{"formula": "MgIn2Sn", "sg": "No. 99", "case": "(001)-oriented surface, In termination above Mg and, on the other side, In termination above Sn", "xc": "r2SCAN", "mean surface energy [J/m²]": 0.40, "mean tensile surface stress averaged over directions [N/m]": 0.9}
{"formula": "Ti3CrC2As2", "sg": "No. 156", "case": "(10-10)-oriented surface, As (out of TiCrAs) termination above 2 Ti (out of Ti2As) and 2 C and, on the other side, As (out of Ti2As) termination above TiCr (out of TiCrAs) and 2 C", "xc": "r2SCAN", "mean surface energy [J/m²]": 1.63, "mean tensile surface stress averaged over directions [N/m]": 2.8}